First-principles data

Within LAK on r2SCAN geometries, an In atom (bonded to 6 O; 3.14 Å from the defect) at an O vacancy (charge +2; the missing O was bonded to 4 In; nearest metals In at 2.3 Å, In at 2.5 Å, In at 2.5 Å, In at 2.6 Å and In at 3.1 Å) in amorphous In2O3 (remark: such values missed their lab check, which had only other elements; a learned potential made the glass) is found to have a ¹¹⁵In NMR quadrupolar coupling parameter C_Q of -228 MHz.

Within HSE06 on r2SCAN geometries, an In atom (with a share of the trapped electrons; neighbours O at 2.06, 2.08 and 2.15 Å; nearest metal In at 2.77 Å; 2.06 Å from the defect) at an O vacancy holding one H (charge -1; as H on metal; the missing O was bonded to 2 In and 1 Zn; nearest metals In at 2.1 Å, In at 2.1 Å, Zn at 2.2 Å, Zn at 2.7 Å and Zn at 3.6 Å) in amorphous InGaZnO4 of low density (4.75 g/cm³) (remark: such values missed their lab check, which had only other elements; a learned potential made the glass; metals trap two of the electrons, and in HSE06 such forms are almost never as stable as charge +1) is found to have a ¹¹⁵In NMR quadrupolar coupling parameter C_Q of -257 MHz and an electric-field-gradient (EFG) asymmetry η of 0.45.

Within HSE06 on r2SCAN geometries, an In atom (bonded to 5 O; to 6 O without the defect; 3.45 Å from the defect) at an O vacancy holding one H (charge +1; as H on metal; the missing O was bonded to 1 In, 1 Ga and 1 Zn; nearest metals Zn at 1.8 Å, Ga at 2.0 Å, In at 2.7 Å, Zn at 3.3 Å and Zn at 3.4 Å) in amorphous In-Ga-Zn-O (In:Ga:Zn = 5:1:6) (remark: such values missed their lab check, which had only other elements; a learned potential made the glass) is found to have a ¹¹⁵In NMR quadrupolar coupling parameter C_Q of -222 MHz.

An In atom (bonded to 5 O at 2.06 to 2.38 Å) in amorphous In-Ga-Zn-O (In:Ga:Zn = 3:1:1) (pristine, quenched model 4) was studied in r2SCAN with semicore states (remark: such values missed their lab check, which had only other elements; a learned potential made the glass), where its ¹¹⁵In NMR quadrupolar coupling parameter C_Q equals 162 MHz.

Within r2SCAN with semicore states, an In atom (bonded to 5 O at 2.01 to 2.26 Å) in a-InZnO (In:Zn = 2:1) (pristine, quenched model 2) (remark: such values missed their lab check, which had only other elements; a learned potential made the glass; the sign means little, as η is near 1) is found to have a ¹¹⁵In NMR quadrupolar coupling parameter C_Q of 297 MHz.

Within LAK on r2SCAN geometries, an In atom (bonded to 5 O; 3.34 Å from the defect) at interstitial H (charge +1; as a hydroxyl; nearest metals Zn at 2.4 Å, Ga at 2.5 Å, In at 2.6 Å, In at 2.7 Å and In at 2.7 Å) in amorphous In-Ga-Zn-O (In:Ga:Zn = 2:1:1) (remark: such values missed their lab check, which had only other elements; a learned potential made the glass) is found to have a ¹¹⁵In NMR quadrupolar coupling parameter C_Q of 195 MHz.

Within r2SCAN, an In atom (bonded to 5 O at 2.05 to 2.17 Å) in amorphous In-Ga-Zn-O (In:Ga:Zn = 10:1:1) (pristine, quenched model 3) (remark: such values missed their lab check, which had only other elements; a learned potential made the glass) is found to have a ¹¹⁵In NMR quadrupolar coupling parameter C_Q of 285 MHz and an electric-field-gradient (EFG) asymmetry η of 0.42.

Within r2SCAN, an In atom (bonded to 5 O; to 6 O without the defect; 2.52 Å from the defect) at interstitial H (charge -1; as a hydroxyl; nearest metals Ga at 2.4 Å, Ga at 2.4 Å, In at 2.5 Å, In at 2.6 Å and Ga at 3.0 Å) in a-InGaO (In:Ga = 1:5) (remark: such values missed their lab check, which had only other elements; a learned potential made the glass; metals trap two of the electrons, and in HSE06 such forms are almost never as stable as charge +1) is found to have a ¹¹⁵In NMR quadrupolar coupling parameter C_Q of -263 MHz and an electric-field-gradient (EFG) asymmetry η of 0.53.

Within r2SCAN with semicore states, an In atom (bonded to 6 O at 2.13 to 2.42 Å) in amorphous In-Ga-Zn-O (In:Ga:Zn = 3:1:2) (pristine, quenched model 7) (remark: such values missed their lab check, which had only other elements; a learned potential made the glass) is found to have a ¹¹⁵In NMR quadrupolar coupling parameter C_Q of 267 MHz.

An In atom (bonded to 6 O; to 5 O without the defect; 2.75 Å from the defect) at interstitial H (charge -1; as a hydroxyl; nearest metals Zn at 2.3 Å, Zn at 2.4 Å, In at 2.5 Å, In at 2.7 Å and In at 3.3 Å) in amorphous In-Ga-Zn-O (In:Ga:Zn = 2:1:2) was studied in HSE06 on r2SCAN geometries (remark: such values missed their lab check, which had only other elements; a learned potential made the glass; metals trap two of the electrons, and in HSE06 such forms are almost never as stable as charge +1; includes a lasting rearrangement of the glass), where its ¹¹⁵In NMR quadrupolar coupling parameter C_Q equals 191 MHz.

Within r2SCAN, an In atom (neighbours O at 2.17, 2.19, 2.23, 2.25 and 2.35 Å; H at 1.82 Å; nearest metal Zn at 3.08 Å; 1.82 Å from the defect) at an O vacancy holding two H (charge 0; as two H on metals; the missing O was bonded to 2 In and 1 Zn; nearest metals In at 2.1 Å, In at 2.1 Å, Zn at 2.2 Å, In at 3.2 Å and Zn at 3.2 Å) in amorphous In-Ga-Zn-O (In:Ga:Zn = 5:1:3) (remark: such values missed their lab check, which had only other elements; a learned potential made the glass) is found to have a ¹¹⁵In NMR quadrupolar coupling parameter C_Q of -254 MHz and an electric-field-gradient (EFG) asymmetry η of 0.74.

An In atom (bonded to 6 O; 3.97 Å from the defect) at an O vacancy holding one H (charge +1; as H on metal; the missing O was bonded to 3 In and 1 Zn; nearest metals Zn at 1.9 Å, In at 2.2 Å, In at 2.3 Å, In at 2.7 Å and Zn at 3.6 Å) in amorphous In-Ga-Zn oxide (In:Ga:Zn = 1:1:2) was studied in r2SCAN (remark: such values missed their lab check, which had only other elements; a learned potential made the glass; includes a lasting rearrangement of the glass), where its ¹¹⁵In NMR quadrupolar coupling parameter C_Q equals -136 MHz and its electric-field-gradient (EFG) asymmetry η equals 0.50.